Simulation summary

Crystal	Case	Theory	Remark	Overlayer-induced change in work function ΔW [eV]
pristine (111) facet of Cu	ordered monolayer of the thiol C11H24OS (R-SH → RS* + ½ H2, R = 11-hydroxyundecyl), molecules packed at 4.55 per nm², 1 to a cell	r2SCAN+rVV10 on rev-vdW-DF2 geometries	this kind of calculation missed its lab check; without the metal adatoms that real thiolates bind; such changes were mostly too negative	-0.83